DFT results

Crystal & Symmetry & Case & measured & Functional & Remark & Result \\
\hline
orthorhombic Lu-Ni-In-Sn compound Lu$_{2}$NiIn$_{2}$Sn$_{4}$ & No. 65 & (130) surface plane, without spin polarization & - & r2SCAN & - & workfunction 4.28 eV \\
LaCu3Ga4O12 & Im-3 & - & - & r2SCAN & - & magnetic moment per atom 0.00 Bohr magnetons per atom \\
zinc-blende InAs & F-43m & - & - & HSE06 with spin-orbit coupling where it matters, at 300 K & - & hole density-of-states effective mass (HSE06) 0.63 m0 \\
orthorhombic iron nickel silicide (FeNiSi) & No. 62 & (112) surface plane & - & r2SCAN & - & E$_{surf}$ 2.00 J/m^2 \\
rhombohedral yttrium tungsten oxide (Y$_{6}$WO$_{12}$) & No. 148 & - & - & HSE06 & - & magnetic moment per atom 0.00 Bohr magnetons per atom \\
monoclinic Zr-Rh-Cu compound Zr$_{2}$RhCu & No. 11 & - & - & r2SCAN+rVV10 & - & average energy of a set of vacancies 1.93 eV \\
orthorhombic silver cadmium indium sulfide (AgCdInS$_{3}$) & No. 33 & - & - & r2SCAN & - & shear modulus 16 GPa; E 43 GPa \\
monoclinic niobium vanadium sulfide (Nb$_{5}$V$_{3}$S$_{20}$) & No. 8 & (20$\bar{1}$) surface plane & - & r2SCAN+rVV10 & - & E$_{surf}$ 0.20 J/m^2 \\
ZnGa2GeAs4 & I-42m & (110) surface & - & band alignment in G0W0 (on r2SCAN's bands) & - & ionization energy (G0W0) 5.71 eV; E$_{vac}$ − E$_{CBM}$ (G_0W_0) 4.39 eV \\
trigonal potassium copper sulfide (KCu$_{4}$S$_{4}$) & No. 164 & - & - & r2SCAN & - & shear modulus 24 GPa; E 65 GPa \\
monoclinic Mg$_{2}$Si$_{5}$N$_{8}$ & No. 9 & - & - & r2SCAN & - & ρ 2.97 g cm⁻³; energy above the lowest-energy combination of other phases 56 meV atom⁻¹; E$_{coh}$ per atom 5.61 eV atom⁻¹ \\
tetragonal calcium manganese fluoride (CaMn$_{2}$F$_{6}$) & No. 136 & - & - & r2SCAN+U & - & shear modulus 27 GPa; E 75 GPa \\
Cu20GeO12(AsO4)7 & P1 & - & - & r2SCAN+U & - & ΔE$_{f}$ -1.08 eV atom⁻¹ \\
orthorhombic disilver selenide & - & without spin polarization & Ag2Se (P212121): formation enthalpy = -9 kcal/mol, or -0.13 eV/atom (298 K) & r2SCAN+rVV10 & - & ΔE$_{f}$ -0.12 eV atom⁻¹ \\
hexagonal Sc$_{4}$AsTe$_{3}$ & No. 194 & (10$\bar{1}$0) surface plane & - & RPBE & on (10−10), next to Sc & RPBE activation energy for NH$_{3}$ dissociation from the gas phase 0.46 eV; dissociation barrier of adsorbed NH$_{3}$ (RPBE) 1.25 eV; RPBE transition-state energy for NH$_{3}$ dissociation 0.459 eV; RPBE energy of NH$_{3}$ fragments coadsorbed on neighboring sites -0.75 eV \\
GeTe3 & P1 & - & - & HSE06 & - & calculated energy band gap 0.21 eV \\